DFT results

SrGe3Br6 (space group P3m1) by r2SCAN+rVV10 → theoretical density 4.12 g/cc, decomposition energy (negative if stable) 62 meV/atom, cohesion energy 3.30 eV atom⁻¹
UNI (space group P4/nmm) by DFT (PBE) → theoretical density 7.92 g/cc, decomposition energy (negative if stable) -162 meV/atom, cohesion energy 5.59 eV atom⁻¹, total DOS at the Fermi energy 1.15 per eV per atom
AlMnSi (space group P4/mmm), nonmagnetic calculation by r2SCAN meta-GGA → theoretical density 5.12 g/cc, cohesion energy 4.05 eV atom⁻¹
Ga2Pd3La (space group P6/mmm) by r2SCAN meta-GGA → theoretical density 9.04 g/cc, cohesion energy 4.49 eV atom⁻¹, total DOS at the Fermi energy 0.46 per eV per atom
Pd6BeTl2 (space group Fm-3m) by r2SCAN meta-GGA → theoretical density 12.26 g/cc, cohesion energy 3.92 eV atom⁻¹, total DOS at the Fermi energy 0.10 per eV per atom
BaLaDyMgSe2S3 (space group Cmc21) by DFT (PBE) → theoretical density 5.09 g/cc, decomposition energy (negative if stable) 38 meV/atom
Li3Cu3V2O8 (space group P1) by r2SCAN meta-GGA → theoretical density 4.18 g/cc, decomposition energy (negative if stable) 25 meV/atom, cohesion energy 4.98 eV atom⁻¹
ClO2RuF6 (space group P2/c) by r2SCAN+rVV10 → theoretical density 3.45 g/cc, decomposition energy (negative if stable) -37 meV/atom, cohesion energy 3.24 eV atom⁻¹
Cr2SeS2 (space group C2/m) by r2SCAN meta-GGA → theoretical density 4.58 g/cc, decomposition energy (negative if stable) 55 meV/atom, cohesion energy 4.00 eV atom⁻¹, total DOS at the Fermi energy 0.18 per eV per atom
SrLaRu4As4 (space group C2/m) by r2SCAN meta-GGA → theoretical density 7.95 g/cc, decomposition energy (negative if stable) 9 meV/atom, cohesion energy 5.05 eV atom⁻¹, total DOS at the Fermi energy 0.49 per eV per atom
CrTlCs2Se3 (space group C2/m) by DFT (PBE) → theoretical density 4.15 g/cc, decomposition energy (negative if stable) 31 meV/atom, cohesion energy 2.96 eV atom⁻¹
PdK2As2 (space group Cmcm) by DFT (PBE) → theoretical density 3.81 g/cc, decomposition energy (negative if stable) -98 meV/atom, cohesion energy 2.80 eV atom⁻¹